Relaxed structures from a DFT study of these cases:
- a 2-atom Mg cluster on bare CoSi2(111), ending in a Si-Co-Si trilayer
- a single Mg adatom on bare CoSi2(111), ending in a Si-Co-Si trilayer
- a 3-atom Mg cluster on bare CoSi2(111), ending in a Si-Co-Si trilayer
- a 4-atom Mg cluster on bare CoSi2(111), ending in a Si-Co-Si trilayer
- a 5-atom Mg cluster on bare CoSi2(111), ending in a Si-Co-Si trilayer
- a 6-atom Mg cluster on bare CoSi2(111), ending in a Si-Co-Si trilayer

They can include metastable forms and reference structures, such as a clean host or a free molecule. Learned potentials proposed many of the starting structures, and made any amorphous part.

A slab (Co27Mg4Si54, net moment 0.8 μB), relaxed in RPBE with the first 27 atoms held:
85
Lattice="11.2586 0 0 -5.6293 9.7502 0 0 0 26.1" pbc="T T F"
Si 0 0 2
Si 3.753 0 2
Si 7.506 0 2
Si -1.876 3.25 2
Si 1.876 3.25 2
Si 5.629 3.25 2
Si -3.753 6.5 2
Si 0 6.5 2
Si 3.753 6.5 2
Co 0 2.167 2.766
Co 3.753 2.167 2.766
Co 7.506 2.167 2.766
Co -1.876 5.417 2.766
Co 1.876 5.417 2.766
Co 5.629 5.417 2.766
Co -3.753 8.667 2.766
Co 0 8.667 2.766
Co 3.753 8.667 2.766
Si 1.876 1.083 3.532
Si 5.629 1.083 3.532
Si 9.382 1.083 3.532
Si 0 4.333 3.532
Si 3.753 4.333 3.532
Si 7.506 4.333 3.532
Si -1.876 7.584 3.532
Si 1.876 7.584 3.532
Si 5.629 7.584 3.532
Si 0.001 2.167 5.059
Si 3.752 2.167 5.059
Si 7.506 2.171 5.058
Si -1.886 5.422 5.054
Si 1.876 5.416 5.059
Si 5.638 5.422 5.054
Si -3.753 8.656 5.054
Si -0.003 8.665 5.058
Si 3.756 8.665 5.058
Co 1.876 1.065 5.914
Co 5.629 1.083 5.929
Co 9.382 1.083 5.929
Co -0.016 4.343 5.914
Co 3.769 4.343 5.914
Co 1.876 7.583 5.929
Co 7.506 4.333 5.952
Co -1.876 7.583 5.952
Co 5.629 7.583 5.952
Si 1.876 3.25 6.705
Si 7.506 0 6.767
Si -1.878 3.253 6.768
Si 5.63 3.253 6.768
Si -3.753 6.5 6.787
Si -0.003 6.5 6.769
Si 3.756 6.5 6.768
Si -5.628 9.748 6.769
Si -1.878 9.748 6.769
Si 1.876 1.057 8.232
Si 5.639 1.077 8.22
Si 9.372 1.077 8.22
Si -0.023 4.346 8.232
Si 3.775 4.346 8.232
Si 1.876 7.595 8.22
Si 7.506 4.339 8.282
Si -1.881 7.581 8.282
Si 5.634 7.581 8.282
Co 1.876 3.25 9.011
Co -0.009 0.028 9.164
Co 3.761 0.028 9.164
Co 7.506 0 9.2
Co -1.857 3.229 9.164
Co 5.609 3.229 9.164
Co -3.753 6.5 9.161
Co 0.028 6.493 9.164
Co 3.724 6.493 9.164
Si 0.099 2.224 9.739
Si 3.653 2.224 9.739
Si 1.876 5.302 9.739
Si 7.506 2.231 9.753
Si -1.871 5.413 9.794
Si 5.623 5.413 9.794
Si -0.056 8.635 9.754
Si 3.809 8.634 9.754
Si -3.753 8.674 9.794
Mg 5.542 1.134 11.215
Mg 9.468 1.133 11.215
Mg 1.877 7.483 11.215
Mg 7.504 -0.001 13.333

A slab (Co27Mg5Si54), relaxed in r2SCAN+rVV10 with the first 27 atoms held:
86
Lattice="11.2586 0 0 -5.6293 9.7502 0 0 0 26.1" pbc="T T F"
Si 0 0 2
Si 3.753 0 2
Si 7.506 0 2
Si -1.876 3.25 2
Si 1.876 3.25 2
Si 5.629 3.25 2
Si -3.753 6.5 2
Si 0 6.5 2
Si 3.753 6.5 2
Co 0 2.167 2.766
Co 3.753 2.167 2.766
Co 7.506 2.167 2.766
Co -1.876 5.417 2.766
Co 1.876 5.417 2.766
Co 5.629 5.417 2.766
Co -3.753 8.667 2.766
Co 0 8.667 2.766
Co 3.753 8.667 2.766
Si 1.876 1.083 3.532
Si 5.629 1.083 3.532
Si 9.382 1.083 3.532
Si 0 4.333 3.532
Si 3.753 4.333 3.532
Si 7.506 4.333 3.532
Si -1.876 7.584 3.532
Si 1.876 7.584 3.532
Si 5.629 7.584 3.532
Si -0.001 2.163 5.037
Si 3.758 2.169 5.032
Si 7.504 2.173 5.03
Si -1.885 5.426 5.029
Si 1.886 5.423 5.03
Si 5.633 5.423 5.021
Si -3.747 8.657 5.03
Si -0.004 8.658 5.03
Si 3.752 8.666 5.031
Co 1.878 1.073 5.84
Co 5.633 1.076 5.833
Co -0.004 4.346 5.835
Co 9.375 1.082 5.864
Co 3.767 4.348 5.853
Co 7.493 4.348 5.862
Co -1.88 7.58 5.886
Co 1.877 7.585 5.857
Co 5.625 7.584 5.852
Si -0.001 0.007 6.604
Si 3.747 0.004 6.622
Si 7.501 0.003 6.624
Si 5.624 3.247 6.613
Si -1.885 3.267 6.563
Si 1.871 3.254 6.554
Si -0.01 6.504 6.631
Si 3.751 6.504 6.625
Si 7.494 6.509 6.636
Si 5.64 1.065 8.045
Si 1.883 1.069 8.101
Si 9.39 1.102 8.118
Si 3.765 4.339 8.112
Si -0.01 4.361 8.098
Si 7.497 4.357 8.125
Si 1.88 7.573 8.076
Si 5.636 7.587 8.086
Si -1.887 7.577 8.153
Co 1.855 3.252 8.835
Co -1.879 3.291 8.893
Co 3.775 0.038 8.987
Co 5.624 3.189 8.967
Co 0.03 6.498 9.013
Co 3.76 6.519 9.032
Co 7.465 6.522 9.026
Co -5.619 9.745 8.977
Co 1.855 9.74 9.043
Si 0.034 2.196 9.486
Si 3.652 2.226 9.495
Si 7.555 2.21 9.482
Si 1.883 5.322 9.504
Si 5.618 5.312 9.506
Si -1.888 5.449 9.548
Si -0.077 8.629 9.521
Si -3.696 8.713 9.547
Si 3.767 8.718 9.461
Mg 5.601 1.139 10.819
Mg 1.906 7.551 10.861
Mg 5.652 7.45 10.966
Mg -1.735 3.198 11.391
Mg 10.696 0.531 11.604

A slab (Co27Mg5Si54), relaxed in r2SCAN+rVV10 with the first 27 atoms held:
86
Lattice="11.2586 0 0 -5.6293 9.7502 0 0 0 26.1" pbc="T T F"
Si 0 0 2
Si 3.753 0 2
Si 7.506 0 2
Si -1.876 3.25 2
Si 1.876 3.25 2
Si 5.629 3.25 2
Si -3.753 6.5 2
Si 0 6.5 2
Si 3.753 6.5 2
Co 0 2.167 2.766
Co 3.753 2.167 2.766
Co 7.506 2.167 2.766
Co -1.876 5.417 2.766
Co 1.876 5.417 2.766
Co 5.629 5.417 2.766
Co -3.753 8.667 2.766
Co 0 8.667 2.766
Co 3.753 8.667 2.766
Si 1.876 1.083 3.532
Si 5.629 1.083 3.532
Si 9.382 1.083 3.532
Si 0 4.333 3.532
Si 3.753 4.333 3.532
Si 7.506 4.333 3.532
Si -1.876 7.584 3.532
Si 1.876 7.584 3.532
Si 5.629 7.584 3.532
Si -0.012 2.171 5.027
Si 3.754 2.164 5.036
Si 7.52 2.172 5.028
Si -1.874 5.405 5.03
Si 1.867 5.417 5.032
Si 5.64 5.416 5.032
Si -3.756 8.664 5.031
Si 0.005 8.665 5.032
Si 3.753 8.667 5.027
Co 1.85 1.089 5.846
Co 5.652 1.089 5.844
Co 3.749 4.34 5.826
Co -1.878 7.571 5.831
Co 9.382 1.08 5.867
Co -0.009 4.329 5.878
Co 7.513 4.332 5.875
Co 1.877 7.588 5.859
Co 5.624 7.589 5.86
Si 3.747 0.005 6.549
Si 7.502 0.002 6.637
Si 11.25 0.004 6.641
Si 1.869 3.256 6.619
Si 5.624 3.256 6.613
Si -3.754 6.503 6.619
Si -0.011 6.502 6.62
Si 3.746 6.5 6.629
Si 9.376 3.251 6.653
Si 3.755 4.334 8.046
Si 1.852 1.093 8.112
Si 5.659 1.094 8.11
Si 9.386 1.079 8.097
Si 7.529 4.327 8.149
Si -1.873 7.563 8.095
Si 1.878 7.579 8.092
Si 5.631 7.58 8.093
Si -0.018 4.327 8.152
Co 3.753 0.015 8.816
Co 9.381 3.216 9.04
Co 1.916 3.259 8.966
Co 5.588 3.26 8.959
Co -3.752 6.527 8.973
Co -0.002 6.528 8.977
Co 3.751 6.462 9.025
Co 1.891 9.737 9.052
Co 5.613 9.736 9.058
Si 3.75 2.079 9.507
Si 1.802 5.389 9.506
Si 5.697 5.39 9.5
Si 3.749 8.6 9.51
Si -3.655 8.727 9.488
Si -0.103 8.728 9.486
Si 0.079 2.21 9.562
Si 7.418 2.209 9.561
Si -1.881 5.429 9.56
Mg 9.379 1.073 10.882
Mg 3.755 4.313 10.888
Mg 1.641 7.57 11.02
Mg 5.864 7.566 11.019
Mg 3.753 7.15 12.995

A slab (Co27Mg5Si54), relaxed in r2SCAN+rVV10 with the first 27 atoms held:
86
Lattice="11.2586 0 0 -5.6293 9.7502 0 0 0 26.1" pbc="T T F"
Si 0 0 2
Si 3.753 0 2
Si 7.506 0 2
Si -1.876 3.25 2
Si 1.876 3.25 2
Si 5.629 3.25 2
Si -3.753 6.5 2
Si 0 6.5 2
Si 3.753 6.5 2
Co 0 2.167 2.766
Co 3.753 2.167 2.766
Co 7.506 2.167 2.766
Co -1.876 5.417 2.766
Co 1.876 5.417 2.766
Co 5.629 5.417 2.766
Co -3.753 8.667 2.766
Co 0 8.667 2.766
Co 3.753 8.667 2.766
Si 1.876 1.083 3.532
Si 5.629 1.083 3.532
Si 9.382 1.083 3.532
Si 0 4.333 3.532
Si 3.753 4.333 3.532
Si 7.506 4.333 3.532
Si -1.876 7.584 3.532
Si 1.876 7.584 3.532
Si 5.629 7.584 3.532
Si -0.008 2.164 5.023
Si 3.761 2.163 5.025
Si 7.511 2.155 5.023
Si -1.873 5.421 5.022
Si 1.879 5.418 5.022
Si 5.633 5.419 5.026
Si -3.756 8.664 5.025
Si 0.002 8.665 5.019
Si 3.751 8.672 5.021
Co 1.876 1.09 5.837
Co 7.514 4.324 5.841
Co 5.635 1.072 5.872
Co 9.381 1.08 5.888
Co 0.005 4.335 5.853
Co 3.755 4.335 5.862
Co -1.871 7.589 5.857
Co 1.878 7.58 5.855
Co 5.617 7.586 5.856
Si 3.751 0 6.633
Si 1.881 3.25 6.627
Si 5.645 3.244 6.594
Si 9.378 3.247 6.63
Si -0.009 6.508 6.627
Si 3.758 6.503 6.634
Si 7.501 6.497 6.604
Si -5.624 9.745 6.637
Si 1.88 9.748 6.644
Si 1.875 1.094 8.055
Si 5.653 1.065 8.14
Si -0.02 4.329 8.071
Si 3.789 4.328 8.1
Si 7.517 4.314 8.108
Si -1.885 7.59 8.124
Si 1.875 7.603 8.075
Si 5.613 7.579 8.124
Si 9.379 1.069 8.157
Co 5.653 3.248 8.949
Co 7.481 6.481 8.898
Co 0.054 0.001 8.992
Co 3.707 0.022 8.989
Co 1.883 3.247 9.046
Co -1.853 3.278 8.996
Co -0.011 6.506 9.012
Co 3.736 6.486 9.041
Co 1.881 9.701 9.037
Si 1.859 5.417 9.35
Si -0.057 2.126 9.509
Si 7.554 2.145 9.541
Si 3.814 2.171 9.477
Si 5.667 5.439 9.549
Si -1.968 5.466 9.527
Si -3.749 8.559 9.535
Si -0.084 8.708 9.536
Si 3.839 8.699 9.549
Mg 1.918 1.054 10.86
Mg -0.011 4.371 10.88
Mg 1.87 7.564 10.869
Mg 3.466 4.529 11.231
Mg 5.861 3.046 11.462

A slab (Co27Mg5Si54, net moment 1.3 μB), relaxed in r2SCAN+rVV10 with the first 27 atoms held:
86
Lattice="11.2586 0 0 -5.6293 9.7502 0 0 0 26.1" pbc="T T F"
Si 0 0 2
Si 3.753 0 2
Si 7.506 0 2
Si -1.876 3.25 2
Si 1.876 3.25 2
Si 5.629 3.25 2
Si -3.753 6.5 2
Si 0 6.5 2
Si 3.753 6.5 2
Co 0 2.167 2.766
Co 3.753 2.167 2.766
Co 7.506 2.167 2.766
Co -1.876 5.417 2.766
Co 1.876 5.417 2.766
Co 5.629 5.417 2.766
Co -3.753 8.667 2.766
Co 0 8.667 2.766
Co 3.753 8.667 2.766
Si 1.876 1.083 3.532
Si 5.629 1.083 3.532
Si 9.382 1.083 3.532
Si 0 4.333 3.532
Si 3.753 4.333 3.532
Si 7.506 4.333 3.532
Si -1.876 7.584 3.532
Si 1.876 7.584 3.532
Si 5.629 7.584 3.532
Si -0.001 2.167 5.023
Si 3.75 2.168 5.028
Si 7.512 2.175 5.025
Si -1.884 5.421 5.022
Si 1.875 5.417 5.023
Si 5.639 5.42 5.021
Si -3.751 8.657 5.021
Si -0.004 8.658 5.025
Si 3.755 8.666 5.021
Co 1.87 1.066 5.848
Co 5.635 1.08 5.831
Co -0.012 4.34 5.845
Co 3.765 4.348 5.848
Co 9.386 1.082 5.86
Co 7.508 4.34 5.882
Co -1.881 7.579 5.882
Co 1.879 7.581 5.86
Co 5.629 7.583 5.865
Si 3.754 0.001 6.64
Si 7.505 0.001 6.648
Si 5.629 3.249 6.639
Si 1.876 3.25 6.595
Si 0.003 0 6.657
Si -1.875 3.257 6.651
Si -3.751 6.499 6.674
Si -0.005 6.495 6.651
Si 3.754 6.497 6.657
Si 1.87 1.067 8.12
Si 5.638 1.078 8.064
Si 9.387 1.094 8.097
Si -0.02 4.345 8.12
Si 3.764 4.347 8.12
Si 1.869 7.574 8.097
Si 5.638 7.579 8.095
Si 7.512 4.347 8.164
Si -1.885 7.571 8.164
Co 1.875 3.251 8.864
Co 3.783 0.038 8.973
Co 7.487 0.011 9.03
Co -1.861 3.232 9.005
Co 5.611 3.205 8.973
Co 0.024 6.495 9.005
Co 7.478 6.516 9.048
Co 3.755 6.513 9.052
Co 5.619 9.742 9.052
Si 0.088 2.218 9.54
Si 3.667 2.216 9.528
Si 7.501 2.229 9.534
Si 1.876 5.315 9.54
Si -0.057 8.639 9.535
Si 3.718 8.687 9.469
Si 5.622 5.317 9.575
Si -1.868 5.412 9.586
Si -3.67 8.722 9.575
Mg 5.624 7.587 10.88
Mg 5.558 1.124 11.007
Mg 9.446 1.159 11.021
Mg 1.843 7.49 11.021
Mg 1.921 9.724 13.053

A slab (Co27Mg5Si54, net moment 0.9 μB), relaxed in r2SCAN+rVV10 with the first 27 atoms held:
86
Lattice="11.2586 0 0 -5.6293 9.7502 0 0 0 26.1" pbc="T T F"
Si 0 0 2
Si 3.753 0 2
Si 7.506 0 2
Si -1.876 3.25 2
Si 1.876 3.25 2
Si 5.629 3.25 2
Si -3.753 6.5 2
Si 0 6.5 2
Si 3.753 6.5 2
Co 0 2.167 2.766
Co 3.753 2.167 2.766
Co 7.506 2.167 2.766
Co -1.876 5.417 2.766
Co 1.876 5.417 2.766
Co 5.629 5.417 2.766
Co -3.753 8.667 2.766
Co 0 8.667 2.766
Co 3.753 8.667 2.766
Si 1.876 1.083 3.532
Si 5.629 1.083 3.532
Si 9.382 1.083 3.532
Si 0 4.333 3.532
Si 3.753 4.333 3.532
Si 7.506 4.333 3.532
Si -1.876 7.584 3.532
Si 1.876 7.584 3.532
Si 5.629 7.584 3.532
Si -0.011 2.174 5.021
Si 3.753 2.163 5.029
Si 7.516 2.174 5.021
Si -1.876 5.41 5.021
Si 1.866 5.419 5.024
Si 5.64 5.419 5.024
Si -3.756 8.666 5.022
Si 0.003 8.666 5.022
Si 3.753 8.666 5.02
Co 1.853 1.088 5.848
Co 5.652 1.088 5.848
Co 3.753 4.341 5.832
Co -1.877 7.572 5.839
Co 9.382 1.078 5.87
Co -0.009 4.333 5.881
Co 7.515 4.333 5.881
Co 1.878 7.587 5.863
Co 5.627 7.587 5.863
Si 3.753 0.003 6.583
Si 1.875 3.253 6.636
Si 5.631 3.253 6.636
Si -3.746 6.501 6.649
Si -0.008 6.501 6.649
Si 0 0 6.659
Si 7.505 0 6.659
Si -1.877 3.249 6.67
Si 3.753 6.499 6.651
Si 1.855 1.093 8.118
Si 5.651 1.093 8.118
Si 9.382 1.083 8.103
Si 3.753 4.338 8.057
Si -1.877 7.567 8.109
Si 1.87 7.584 8.099
Si 5.635 7.584 8.1
Si -0.021 4.333 8.159
Si 7.527 4.333 8.159
Co 3.753 0.015 8.848
Co 9.382 3.219 9.046
Co 1.919 3.26 8.974
Co 5.587 3.26 8.974
Co -3.753 6.53 9.005
Co 0 6.53 9.005
Co 3.753 6.468 9.046
Co 1.89 9.738 9.062
Co 5.616 9.738 9.062
Si 3.753 2.075 9.533
Si 1.805 5.386 9.511
Si 5.7 5.386 9.51
Si 3.753 8.611 9.509
Si -3.651 8.728 9.52
Si -0.102 8.728 9.52
Si 0.084 2.209 9.568
Si 7.422 2.209 9.568
Si -1.876 5.428 9.588
Mg 9.382 1.079 10.889
Mg 3.753 4.316 10.905
Mg 1.67 7.572 11.024
Mg 5.835 7.571 11.024
Mg 3.753 7.192 13.057

A slab (Co27Mg5Si54), relaxed in RPBE with the first 27 atoms held:
86
Lattice="11.2586 0 0 -5.6293 9.7502 0 0 0 26.1" pbc="T T F"
Si 0 0 2
Si 3.753 0 2
Si 7.506 0 2
Si -1.876 3.25 2
Si 1.876 3.25 2
Si 5.629 3.25 2
Si -3.753 6.5 2
Si 0 6.5 2
Si 3.753 6.5 2
Co 0 2.167 2.766
Co 3.753 2.167 2.766
Co 7.506 2.167 2.766
Co -1.876 5.417 2.766
Co 1.876 5.417 2.766
Co 5.629 5.417 2.766
Co -3.753 8.667 2.766
Co 0 8.667 2.766
Co 3.753 8.667 2.766
Si 1.876 1.083 3.532
Si 5.629 1.083 3.532
Si 9.382 1.083 3.532
Si 0 4.333 3.532
Si 3.753 4.333 3.532
Si 7.506 4.333 3.532
Si -1.876 7.584 3.532
Si 1.876 7.584 3.532
Si 5.629 7.584 3.532
Si 0.001 8.66 5.048
Si -0.011 2.161 5.056
Si 3.762 2.164 5.06
Si 7.512 2.155 5.057
Si -1.869 5.423 5.05
Si 1.88 5.416 5.055
Si 5.633 5.421 5.056
Si -3.76 8.665 5.053
Si 3.751 8.675 5.051
Co 1.872 1.087 5.913
Co 5.638 1.064 5.949
Co 0.001 4.329 5.925
Co 3.757 4.336 5.937
Co 7.521 4.329 5.909
Co -1.879 7.591 5.925
Co 1.881 7.585 5.929
Co 5.615 7.592 5.937
Co 9.38 1.079 5.981
Si 3.748 0.004 6.75
Si 5.648 3.243 6.704
Si 1.882 3.251 6.744
Si -0.009 6.506 6.732
Si 7.496 6.498 6.725
Si 9.378 3.248 6.758
Si 3.755 6.502 6.755
Si -5.628 9.749 6.77
Si 1.88 9.745 6.772
Si 1.87 1.093 8.181
Si -0.019 4.328 8.202
Si 3.795 4.328 8.232
Si 7.525 4.319 8.219
Si -1.893 7.594 8.234
Si 1.873 7.6 8.205
Si 5.658 1.053 8.264
Si 9.377 1.073 8.302
Si 5.607 7.589 8.252
Co 3.703 0.025 9.147
Co 5.684 3.238 9.079
Co -0.014 6.506 9.131
Co 7.468 6.479 9.063
Co 0.053 0.01 9.185
Co 1.878 3.231 9.19
Co -1.861 3.286 9.179
Co 3.739 6.498 9.198
Co 1.882 9.694 9.232
Si 1.869 5.4 9.54
Si -0.064 2.154 9.742
Si 3.822 2.195 9.677
Si -1.958 5.482 9.725
Si -0.091 8.693 9.738
Si 7.545 2.144 9.776
Si 5.639 5.431 9.764
Si -3.743 8.554 9.753
Si 3.834 8.69 9.782
Mg 1.937 1.085 11.097
Mg 0.008 4.458 11.25
Mg 1.828 7.485 11.18
Mg 5.647 3.208 11.627
Mg 3.089 4.558 11.842

A slab (Co27Mg5Si54, net moment 1.7 μB), relaxed in RPBE with the first 27 atoms held:
86
Lattice="11.2586 0 0 -5.6293 9.7502 0 0 0 26.1" pbc="T T F"
Si 0 0 2
Si 3.753 0 2
Si 7.506 0 2
Si -1.876 3.25 2
Si 1.876 3.25 2
Si 5.629 3.25 2
Si -3.753 6.5 2
Si 0 6.5 2
Si 3.753 6.5 2
Co 0 2.167 2.766
Co 3.753 2.167 2.766
Co 7.506 2.167 2.766
Co -1.876 5.417 2.766
Co 1.876 5.417 2.766
Co 5.629 5.417 2.766
Co -3.753 8.667 2.766
Co 0 8.667 2.766
Co 3.753 8.667 2.766
Si 1.876 1.083 3.532
Si 5.629 1.083 3.532
Si 9.382 1.083 3.532
Si 0 4.333 3.532
Si 3.753 4.333 3.532
Si 7.506 4.333 3.532
Si -1.876 7.584 3.532
Si 1.876 7.584 3.532
Si 5.629 7.584 3.532
Si -0.009 2.175 5.052
Si 3.753 2.163 5.059
Si 7.514 2.175 5.051
Si -1.876 5.407 5.05
Si 1.866 5.417 5.058
Si 5.639 5.417 5.058
Si -3.753 8.666 5.055
Si 0 8.666 5.055
Si 3.753 8.668 5.057
Co 1.856 1.088 5.919
Co 5.65 1.088 5.919
Co 9.382 1.085 5.944
Co 3.753 4.338 5.903
Co -1.877 7.567 5.916
Co 1.875 7.586 5.94
Co 5.631 7.586 5.94
Co -0.008 4.332 5.961
Co 7.514 4.332 5.961
Si 3.753 0 6.7
Si 0 0.001 6.768
Si 7.506 0.001 6.768
Si -1.876 3.251 6.787
Si 1.878 3.252 6.753
Si 5.628 3.252 6.752
Si -3.746 6.499 6.765
Si -0.007 6.499 6.766
Si 3.753 6.497 6.758
Si 1.855 1.089 8.234
Si 5.651 1.089 8.234
Si 9.382 1.091 8.223
Si 3.753 4.339 8.182
Si -1.876 7.561 8.233
Si 1.865 7.581 8.226
Si 5.641 7.581 8.226
Si -0.015 4.334 8.287
Si 7.521 4.334 8.287
Co 3.753 0.003 9.008
Co 1.927 3.257 9.138
Co 5.579 3.257 9.138
Co 9.382 3.217 9.221
Co -3.756 6.527 9.175
Co 0.003 6.527 9.175
Co 3.753 6.465 9.188
Co 1.888 9.747 9.22
Co 5.618 9.747 9.22
Si 3.753 2.064 9.731
Si 1.818 5.384 9.737
Si 5.688 5.384 9.737
Si 3.753 8.612 9.666
Si -3.661 8.725 9.732
Si -0.091 8.725 9.732
Si 0.094 2.212 9.775
Si 7.411 2.212 9.775
Si -1.877 5.425 9.787
Mg 9.382 1.058 11.111
Mg 3.753 4.263 11.264
Mg 1.755 7.607 11.288
Mg 5.75 7.607 11.288
Mg 3.753 6.585 13.284

A slab (Co27Mg6Si54), relaxed in r2SCAN+rVV10 with the first 27 atoms held:
87
Lattice="11.2586 0 0 -5.6293 9.7502 0 0 0 26.1" pbc="T T F"
Si 0 0 2
Si 3.753 0 2
Si 7.506 0 2
Si -1.876 3.25 2
Si 1.876 3.25 2
Si 5.629 3.25 2
Si -3.753 6.5 2
Si 0 6.5 2
Si 3.753 6.5 2
Co 0 2.167 2.766
Co 3.753 2.167 2.766
Co 7.506 2.167 2.766
Co -1.876 5.417 2.766
Co 1.876 5.417 2.766
Co 5.629 5.417 2.766
Co -3.753 8.667 2.766
Co 0 8.667 2.766
Co 3.753 8.667 2.766
Si 1.876 1.083 3.532
Si 5.629 1.083 3.532
Si 9.382 1.083 3.532
Si 0 4.333 3.532
Si 3.753 4.333 3.532
Si 7.506 4.333 3.532
Si -1.876 7.584 3.532
Si 1.876 7.584 3.532
Si 5.629 7.584 3.532
Si -0.004 2.168 5.023
Si 3.749 2.169 5.031
Si 7.511 2.172 5.031
Si -1.879 5.412 5.024
Si 1.88 5.414 5.029
Si 5.641 5.416 5.033
Si -3.747 8.664 5.028
Si 0.001 8.656 5.032
Si 3.75 8.663 5.035
Co 5.63 1.085 5.829
Co -0.007 4.331 5.836
Co 5.632 7.59 5.836
Co 1.861 1.087 5.854
Co 9.382 1.087 5.862
Co 3.76 4.339 5.861
Co 7.514 4.333 5.881
Co -1.878 7.572 5.865
Co 1.874 7.574 5.869
Si 3.749 0.003 6.556
Si 11.25 0.002 6.616
Si 5.627 3.245 6.595
Si -1.879 3.254 6.626
Si 1.876 3.262 6.598
Si -0.008 6.499 6.62
Si 3.756 6.508 6.622
Si 7.497 6.504 6.626
Si 1.861 9.749 6.587
Si 0.002 4.337 8.05
Si 1.878 1.073 8.103
Si 5.622 1.062 8.08
Si 9.385 1.073 8.096
Si 3.781 4.346 8.122
Si 7.525 4.335 8.146
Si -1.879 7.559 8.132
Si 1.87 7.563 8.129
Si 5.646 7.598 8.052
Co 3.746 0.002 8.872
Co 7.486 0.004 8.936
Co 1.886 3.294 8.937
Co -1.833 3.237 9.035
Co 5.643 3.215 8.961
Co -0.003 6.45 8.991
Co 3.817 6.524 8.985
Co 7.459 6.518 8.996
Co 5.599 9.728 9.026
Si 0.097 2.141 9.435
Si 3.714 2.173 9.48
Si 7.519 2.173 9.487
Si -1.949 5.457 9.529
Si 1.965 5.471 9.515
Si -0.019 8.63 9.514
Si -3.696 8.708 9.535
Si 3.664 8.665 9.521
Si 5.631 5.328 9.551
Mg 0.033 4.35 10.824
Mg 5.619 7.583 10.847
Mg 9.574 1.199 11.078
Mg 4.001 0.126 11.362
Mg 5.62 2.736 11.431
Mg 1.399 9.728 11.571

A slab (Co27Mg6Si54), relaxed in r2SCAN+rVV10 with the first 27 atoms held:
87
Lattice="11.2586 0 0 -5.6293 9.7502 0 0 0 26.1" pbc="T T F"
Si 0 0 2
Si 3.753 0 2
Si 7.506 0 2
Si -1.876 3.25 2
Si 1.876 3.25 2
Si 5.629 3.25 2
Si -3.753 6.5 2
Si 0 6.5 2
Si 3.753 6.5 2
Co 0 2.167 2.766
Co 3.753 2.167 2.766
Co 7.506 2.167 2.766
Co -1.876 5.417 2.766
Co 1.876 5.417 2.766
Co 5.629 5.417 2.766
Co -3.753 8.667 2.766
Co 0 8.667 2.766
Co 3.753 8.667 2.766
Si 1.876 1.083 3.532
Si 5.629 1.083 3.532
Si 9.382 1.083 3.532
Si 0 4.333 3.532
Si 3.753 4.333 3.532
Si 7.506 4.333 3.532
Si -1.876 7.584 3.532
Si 1.876 7.584 3.532
Si 5.629 7.584 3.532
Si -0.003 2.168 5.026
Si 3.749 2.169 5.027
Si 7.522 2.172 5.029
Si -1.873 5.4 5.029
Si 1.874 5.409 5.034
Si 5.634 5.414 5.033
Si -3.757 8.669 5.027
Si -0.003 8.669 5.035
Si 3.758 8.673 5.035
Co 1.864 1.091 5.845
Co 5.637 1.103 5.841
Co -1.89 7.566 5.841
Co 1.876 7.584 5.831
Co 9.391 1.092 5.871
Co -0.003 4.322 5.871
Co 3.753 4.33 5.853
Co 7.506 4.333 5.867
Co 5.633 7.585 5.853
Si 3.747 0.003 6.542
Si -0.004 0.007 6.623
Si 7.505 0.001 6.579
Si 1.868 3.25 6.623
Si 5.624 3.256 6.63
Si -0.001 6.501 6.578
Si 3.742 6.506 6.603
Si 7.498 6.502 6.63
Si -1.876 3.25 6.65
Si 1.864 1.09 8.108
Si 5.66 1.11 8.1
Si 9.41 1.09 8.147
Si 0.008 4.306 8.147
Si 3.747 4.325 8.085
Si 7.519 4.326 8.09
Si -1.884 7.544 8.1
Si 1.882 7.58 8.086
Si 5.634 7.593 8.084
Co -1.85 9.735 8.808
Co 0.006 6.492 8.908
Co 1.886 9.749 8.909
Co 1.904 3.248 8.987
Co 9.363 3.261 9.033
Co 3.745 6.505 8.951
Co -5.614 9.726 8.988
Co 5.631 3.266 9.051
Co 7.493 6.49 9.051
Si 5.588 5.441 9.436
Si -0.038 8.689 9.442
Si 3.75 2.06 9.468
Si 0.014 2.159 9.54
Si -3.662 8.723 9.468
Si 7.503 2.093 9.565
Si 1.861 5.423 9.55
Si -1.814 5.455 9.565
Si 3.739 8.677 9.55
Mg 7.476 4.351 10.888
Mg 3.771 4.132 11.036
Mg 5.81 7.669 11.033
Mg 0.219 6.742 11.383
Mg 1.776 9.436 11.384
Mg 3.171 6.833 11.851
